{"compound": "Hf0.5Zr0.5O2:Ge (6.25 cat%) in the monoclinic P21/c phase", "system": "0% biaxial strain relative to the polar phase's (001) plane, lowest-energy orientation for this phase, one Hf15Zr15Ge2O64 SQS cell", "method": "PBEsol", "remark": "not checked against measurements", "shortest edge length of the pseudo-cubic unit cell [Å]": 5.014, "intermediate pseudocubic lattice constant [Å]": 5.261, "max(a_pc, b_pc, c_pc) [Å]": 5.267}
{"compound": "gas-phase reaction InCpCl2 → InCpCl + Cl", "method": "r²SCAN-D4//PBE0-D3(BJ)", "remark": "not checked against measurements", "bond strength as the dissociation enthalpy at T = 298 K [kJ mol⁻¹]": 352.1}
{"compound": "gaseous CdCl⁻", "system": "singlet, anion of: cadmium monochloride", "method": "ωB97X-D3(BJ)", "Cd-Cl internuclear distance [Å]": 2.685}
{"compound": "ZB gallium(III) arsenide", "system": "missing Ga atom (v_{Ga}), charge -2, spin 1/2, about C3v symmetry, nucleus: As with 4 Ga at 2.45 to 2.48 Å, 4.03 Å from the atom with the most spin, mean of 3 alike", "method": "HSE06", "remark": "sensitive to the k-mesh", "quadrupole coupling constant e²qQ/h of ⁷⁵As [MHz]": 9.28, "electric field gradient asymmetry parameter": 0.10, "integrated spin magnetization in the atom's Voronoi volume [electrons]": 0.043, "l = 0 projected spin population in the atom's PAW sphere [electrons]": 0.002, "l = 1 component of the spin population in the atom's PAW sphere [electrons]": 0.025}
{"compound": "gas-phase dissociation Mo(NtBu)F⁺ → MoF + NtBu⁺ (rearranged)", "method": "ωB97M-V//ωB97X-D3(BJ)", "remark": "not checked against measurements", "energy change on dissociation at 0 K [eV]": 3.21}
{"compound": "amorphous In-Ga-Zn oxide (In:Ga:Zn = 2:2:1)", "system": "Ga atom (bonded to 4 O at 1.79 to 1.99 Å), defect-free, quenched sample 7", "method": "LAK on r²SCAN geometries", "remark": "such values missed their lab check; a learned potential made the glass", "nuclear quadrupole coupling constant C_Q of ⁷¹Ga [MHz]": 30.9}
{"compound": "HF adsorbed on hydroxylated bixbyite In2O3(111) with 3.4 × 10¹⁴ bridging OH per cm²", "system": "coverage 0.56 per nm², reacted: split into F (on In) and H (on O), 1 F-H bond opened", "method": "ωB97M-V//r²SCAN+rVV10", "remark": "not checked against measurements; other products may be lower", "energy of reactive adsorption from the gas phase, negative for exothermic adsorption [eV]": -1.54}
{"compound": "clean Si(001)-2×1", "system": "band of the Si-H stretch of SiH bonded to Ge and two Si (one mode per cell) at the reacting site after the step Si2H6(g) → Si2H5* + H* (at the two atoms of one dimer (bare Si and bare Ge)), 2.4 nm² cell", "method": "r²SCAN+rVV10", "remark": "not checked against measurements; this method's intensities are noisy on Si and Ge, and weak ones by twofold or more; the product may have lower forms", "integrated IR absorption intensity per cell, polarised along the surface normal [km/mol]": 9.8}
{"compound": "bare Ru(0001) vs. a-SiO2 (4.1 OH/nm²)", "system": "initial uptake of bis(2,4-dimethylpentadienyl)ruthenium after the inhibitor acetic acid (100 Pa; a layer with a one-molecule gap in each cell wherever it stays), precursor gas at 10 Pa", "method": "transition-state theory on r²SCAN+rVV10 (no better than guessing on published processes)", "remark": "this method missed its lab check on sticking probabilities; first steps on ideal surfaces, not a film's selectivity; one patch of a glass that a learned potential made; the slab has a lower form; this approach missed its lab check on selectivity; uptake on Ru(0001) is rough; uptake on SiO2 may be too low", "orders of magnitude by which uptake on Ru(0001) is faster than on SiO2 at 150 °C": -0.1, "orders of magnitude by which uptake on Ru(0001) is faster than on SiO2 at 250 °C": -0.5}
{"compound": "BN", "space_group": "F-43m", "system": "vacancy of B next to a vacancy of N, charge +1, spin 1/2, about Cs symmetry, nucleus: B with 4 N at 1.50 to 1.60 Å, 3.04 Å from the atom with the most spin, mean of 2 alike", "method": "PBEsol on HSE06 geometries", "a_iso(¹¹B) [MHz]": -3.47, "b(¹¹B) (A∥ = a + 2b) [MHz]": 0.68, "boron-11 quadrupole coupling constant (QCC) [MHz]": -0.89, "integrated spin magnetization in the atom's Voronoi volume [electrons]": 0.000}
{"compound": "α-quartz silicon dioxide", "system": "B replacing Si next to Mg replacing Si (B_{Si}–Mg_{Si}), charge -1, C1 symmetry, local vibrational mode: the 3rd highest of 4, in a phonon gap", "method": "r²SCAN", "fraction of the mode's kinetic energy on one O atom 1.37 Å from the defect B atom": 0.25, "fractional contribution of a nearby silicon atom to the kinetic energy of the mode (greater of 2 such contributions)": 0.23, "KE(defect B)/KE(mode)": 0.18, "fraction of the mode's kinetic energy on an O atom 1.36 Å from the defect's B (larger fraction of 2 such atoms)": 0.11, "fraction of the mode's kinetic energy on a nearby Si atom (smaller contribution of 2 such atoms)": 0.11, "fraction of the mode's kinetic energy on an O atom 1.36 Å from the defect's B (smaller fraction of 2 such atoms)": 0.05}
{"compound": "dicobalt hexacarbonyl tert-butylacetylene adsorbed on 4H-SiC(0001), with one H on each top Si atom", "system": "molecular adsorbate, areal density 0.64 nm⁻²", "method": "r²SCAN+rVV10", "remark": "not checked against measurements", "ΔE_ads (negative means binding) [eV]": -0.60}